Computed values

isolated Mn atom adsorbed at the B-type ledge of Os(0001) (triangular microfacet geometry) | transition-state theory on r²SCAN+rVV10 (remark: this method missed its lab check on barriers) | rate per path of hopping on the terrace (25 °C) 8e+08 s⁻¹ | rate per path of hopping on the terrace (100 °C) 4e+09 s⁻¹ | rate per path of hopping on the terrace (250 °C) 2.5e+10 s⁻¹ | rate per path of hopping on the terrace (400 °C) 7e+10 s⁻¹
isolated Cu atom adsorbed at the B-type ledge of Ti(0001) (triangular microfacet geometry) | transition-state theory on RPBE with PBEsol's prefactor (remark: the same calculation in r2SCAN+rVV10 missed its lab check on barriers; only a scale, as the barrier is under 3 kT) | rate per path of hopping on the terrace (25 °C) 3.5e+11 s⁻¹ | rate per path of hopping on the terrace (100 °C) 4.8e+11 s⁻¹ | rate per path of hopping on the terrace (250 °C) 6.9e+11 s⁻¹ | rate per path of hopping on the terrace (400 °C) 8.5e+11 s⁻¹
isolated Sn atom adsorbed at the B-type ledge of Au(111) (triangular microfacet geometry) | transition-state theory on r²SCAN+rVV10 (remark: this method missed its lab check on barriers; only a scale, as the barrier is under 3 kT) | rate per path of hopping on the terrace (100 °C) 1.2e+11 s⁻¹ | rate per path of hopping on the terrace (250 °C) 2.6e+11 s⁻¹ | rate per path of hopping on the terrace (400 °C) 4e+11 s⁻¹
isolated Bi atom adsorbed at the B-type ledge of Ru(0001) (triangular microfacet geometry) | transition-state theory on RPBE with PBEsol's prefactor (remark: the same calculation in r2SCAN+rVV10 missed its lab check on barriers; only a scale, as the barrier is under 3 kT) | rate per path of hopping on the terrace (400 °C) 7.5e+10 s⁻¹
isolated Cr atom adsorbed at the B-type ledge of Rh(111) (triangular microfacet geometry) | transition-state theory on r²SCAN+rVV10 with PBEsol's prefactor (remark: this method missed its lab check on barriers; the slab's magnetism may be an artefact) | rate per path of hopping on the terrace (25 °C) 2.8e+10 s⁻¹ | rate per path of hopping on the terrace (100 °C) 7e+10 s⁻¹
Ti adatom at a close-packed Ta(110) step | transition-state theory on PBEsol (remark: the same calculation in r2SCAN+rVV10 missed its lab check on barriers; functionals disagree on its spin) | rate per path of hopping on the terrace (25 °C) 1.1e+08 s⁻¹ | rate per path of hopping on the terrace (100 °C) 8.2e+08 s⁻¹ | rate per path of hopping on the terrace (250 °C) 8e+09 s⁻¹ | rate per path of hopping on the terrace (400 °C) 2.8e+10 s⁻¹
isolated Nb atom adsorbed at the B-type ledge of Cu(111) (triangular microfacet geometry) | transition-state theory on RPBE with r²SCAN+rVV10's prefactor (remark: the same calculation in r2SCAN+rVV10 missed its lab check on barriers; the adatom is metastable, as it's lower once it enters or rearranges the surface; the saddle is unconfirmed; functionals disagree on its spin; only a scale, as the barrier is under 3 kT) | rate per path of hopping on the terrace (25 °C) 2.9e+11 s⁻¹ | rate per path of hopping on the terrace (100 °C) 3.9e+11 s⁻¹ | rate per path of hopping on the terrace (250 °C) 5.6e+11 s⁻¹ | rate per path of hopping on the terrace (400 °C) 6.7e+11 s⁻¹
isolated Zr adatom on Re(0001) at an A step (square microfacet) | transition-state theory on RPBE with r²SCAN+rVV10's prefactor (remark: the same calculation in r2SCAN+rVV10 missed its lab check on barriers; only a scale, as the barrier is under 3 kT) | rate per path of hopping on the terrace (250 °C) 1.3e+11 s⁻¹ | rate per path of hopping on the terrace (400 °C) 2.3e+11 s⁻¹
isolated Sb atom adsorbed at the B-type ledge of Pd(111) (triangular microfacet geometry) | transition-state theory on PBEsol (remark: the same calculation in r2SCAN+rVV10 missed its lab check on barriers; the program warned about an electronic state) | rate per path of hopping on the terrace (25 °C) 1.4e+10 s⁻¹ | rate per path of hopping on the terrace (100 °C) 3.9e+10 s⁻¹
isolated Au atom adsorbed at the B-type ledge of Al(111) (triangular microfacet geometry) | transition-state theory on RPBE with r²SCAN+rVV10's prefactor (remark: the same calculation in r2SCAN+rVV10 missed its lab check on barriers) | rate per path of hopping on the terrace (25 °C) 2.6e+10 s⁻¹ | rate per path of hopping on the terrace (100 °C) 5.7e+10 s⁻¹